First-principles data

* (0001) surface of β-Si3N4 terminated by F (6.0 nm⁻²) and NH (6.0 nm⁻²), etch step (*N)2SiF2 + CH3F(g) → (*N)SiF3 + *N(CH3) (CH3F breaking the Si-N back bond; once the site has reacted with 1 HF; the site also has a dative bond to *NH2), 1.50 nm² surface cell: RPBE//r²SCAN+rVV10 (remark: r2SCAN+rVV10 missed its lab check on barriers) forward barrier from the adsorbed state 2.82 eV, ΔETS vs. isolated reactants 2.85 eV, energy barrier for the reverse reaction 1.60 eV, overall reaction barrier, taken as the greatest climb from any state to one after it 2.85 eV
* monoclinic Ga2O3, Mn_{Ga}, octahedral Ga site, neutral charge state with 4 unpaired electrons, defect concentration 1×10²⁰ cm⁻³: PBEsol (partly with r²SCAN force constants) + T-matrix and Boltzmann transport (remark: the same calculation in r2SCAN missed its lab check; leaves out scattering by the defect's spin or reorientation) average phonon-defect relaxation rate 1/τ at 1.5 THz, force-constant change only 1.5 ns⁻¹, average phonon-defect relaxation rate 1/τ at 2 THz, force-constant change only 5.4 ns⁻¹, average phonon-defect relaxation rate 1/τ at 3 THz, force-constant change only 12 ns⁻¹, average phonon-defect relaxation rate 1/τ at 4 THz, force-constant change only 16 ns⁻¹, average phonon-defect relaxation rate 1/τ at 6 THz, force-constant change only 16 ns⁻¹
* amorphous HfO2 surface with 6.7 OH groups per nm², band of the antisymmetric Hf-O stretch of O bonded to two Hf (one mode per cell) at the reacting site before the step O-HfCl3* + H2O → O-HfCl2(OH)* + HCl (earlier: HfCl4 binds at O-H and loses Cl as HCl), cell area 1.2 nm²: r²SCAN+rVV10 (remark: such values missed their lab check in r2SCAN+rVV10; one small patch, and a learned potential made the glass) harmonic frequency ω 805 cm-1, ω_harm (D in place of H) 808 cm-1
* initially clean TiN(100) in which N is replaced by 2 O, 8.4 per square nanometre, recoil ejection of O from the surface, 11.51 eV primary knock-on atom O, 0.21 Å deeper than the outermost atom, 3 O–Ti bonds to the slab, directed along the normal toward vacuum, 0.71 nm² cell, 0 K, one simulation: r²SCAN molecular dynamics kinetic energy of the oxygen atom's motion normal to the surface at 4.63 fs into the trajectory 10.58 eV, kinetic energy of the oxygen atom's motion normal to the surface at 9.63 fs into the trajectory 8.31 eV, kinetic energy of the oxygen atom's motion normal to the surface at 14.37 fs into the trajectory 6.11 eV, kinetic energy of the oxygen atom's motion normal to the surface at 21.11 fs into the trajectory 4.07 eV, kinetic energy of the oxygen atom's motion normal to the surface at 29.07 fs into the trajectory 2.87 eV, kinetic energy of the oxygen atom's motion normal to the surface at 38.3 fs into the trajectory 2.00 eV
* bare Al(111), adsorbed product of the step H2O → OH* + H* (H2O dissociates at a bond to H), coverage 0.91 per nm²: r²SCAN on r²SCAN+rVV10 geometries (remark: the product may have lower forms) post-adsorption work function φ 4.08 eV
* F-covered (0.6 per nm²) rearranged C54-TiSi2(001), starting from the bare surface, reaction F(g) → F(surface), 1.57 nm² surface cell: RPBE//r²SCAN+rVV10 (remark: not checked against measurements; a rebuilt layer, which a real surface needn't reach) mean ΔE_rxn from zero up to this coverage -4.92 eV
* Hf1 O4 Zr1 in Pc, monoclinic, W_{Hf}–H_{i} complex, polar orthorhombic phase, Hf and Zr in alternate (001) planes, charge +1, spin 1, about C1 symmetry, nucleus: W with 7 O at 2.03 to 2.21 Å and 1 H at 2.41 Å, part of the defect and with the most spin: hybrid DFT (HSE06) (remark: transition-metal guests' couplings missed their lab check; much of the isotropic part may be the PAW potential's error; the PAW potential made test molecules' isotropic parts too large; the orbital term is left out, and may be large; the isotropic part lacks core polarization; in a test radical the isotropic part was over 25% off the all-electron value) ¹⁸³W A-tensor principal component with the smallest absolute value -166 MHz, intermediate-magnitude principal value of A(¹⁸³W) -193 MHz, largest-magnitude ¹⁸³W HFC principal component -197 MHz
* Mo1 N1 in Pnma, orthorhombic, Be dissolved, chemical potentials bounded by the elemental phases or spontaneous vacancy formation, competing compounds not considered: DFT (r2SCAN) (remark: not checked against measurements; the perfect host can distort, which makes this less sure; this route is in doubt) equilibrium Ea for interstitial diffusion from the ground-state site, Mo-rich 4.97 eV, equilibrium Ea for interstitial diffusion from the ground-state site, N-rich 5.99 eV
* alpha-Al2O3, Ca_{Al}–Cl_{O} complex, charge +1, spin 1/2, about C1 symmetry, nucleus: Al with 6 O at 1.85 to 1.97 Å, 1.87 Å from the atom with the most spin: DD-PBE0 on HSE06 geometries Voronoi atomic spin population ρ -0.005 electrons
* N2 on the Al/Cu-terminated (101) facet of the θ phase of CuAl2: rev-vdW-DF2 vibrational zero-point energy change accompanying adsorption 0.01 eV, net Bader charge of the adsorbate -0.03 e, adsorption-induced work function shift Δφ for a surface area of 1.41 nm² per adsorbate -0.01 eV, upper end of the adsorbate's harmonic vibrational spectrum 2342 cm-1
* bimolecular gas-phase insertion step SiHCl + WOCl4 → WO(SiHCl2)Cl3: CCSD(T)//ωB97X-D3(BJ) (remark: the same calculation in ωB97M-V missed its lab check on transition metals' reaction enthalpies) H(products) − H(reactants) at 298 K -215.6 kJ/mol
* Ga1 In1 O4 Zn1 in P2/m, monoclinic, Zn_{Ga}–V_{O} complex, Ga and Zn ordered in rows, charge 0, spin 1/2, on the O site with 2 Ga and 2 Zn at a mean 1.99 Å, about Cs symmetry, nucleus: Zn with 4 O at 1.97 to 2.12 Å, part of the defect, 3.35 Å from the atom with the most spin: hybrid DFT (HSE06) (remark: this charge is never the stable one) CQ(⁶⁷Zn) 37.3 MHz, η 0.08, Voronoi atomic spin population ρ 0.121 electrons, atomic s spin population ρs (PAW sphere) 0.014 electrons, l = 1 component of the spin population in the atom's PAW sphere 0.016 electrons, Nd↑ − Nd↓ in the atom's PAW sphere 0.007 electrons
* the reaction TaF* → Ta* + F* on Si-terminated TaSi2(10-12) precovered with 3.9 Cl per nm², 1.53 nm² cell: optB88-vdW//rev-vdW-DF2 (remark: the same calculation in rev-vdW-DF2 missed its lab check on clean surfaces' barriers; an adsorbed state may be short-lived) reverse barrier referenced to the products adsorbed separately 0.17 eV
* the gas-phase abstraction MoH2(EtCp)2 + H → MoH2(cyclo[C(CH2CH2)CHCHCHCH])(EtCp) + H2: ωB97X-D3(BJ) S(TS) − S(separated reactants) at 298 K and 1 bar on the doublet spin surface -98.6 J/(mol K), zero-point energy correction to the activation enthalpy from separated reactants (doublet pathway) -6.9 kJ/mol
* first transition state in the aqueous cleavage of the Si-C bond of Si(OH)3-CF3 (a cluster model of a low-k film, as made or after a plasma) by F⁻, 3 further explicit waters, etchant at 1 mol/L, associative path; at this point: Si-F forms: ωB97M-V/SMD//B3LYP-D4 WBI(Si–C_leaving) 0.65, charge of the central Si in Knizia's intrinsic atomic orbital scheme 1.75 e, q_IAO(leaving C) 0.56 e, Wiberg bond order (WBO) of the forming silicon–fluorine bond 0.18
* hydroxylated wurtzite ZnO(10-10), with 3.0 terminal OH, 3.0 bridging OH and 3.0 H2O per nm², etch step *Zn + *OH + HF(g) → *Zn-F + H2O(g) (HF turning OH into H2O), 1.34 nm² surface cell: r²SCAN+rVV10 theoretical Eg of the thin slab before reaction, surface states included 1.77 eV, theoretical thin-slab energy gap at the reaction saddle point, taking surface states into account 1.78 eV, theoretical band gap Eg of the thin slab after reaction (surface states included, any gas-phase product removed) 1.78 eV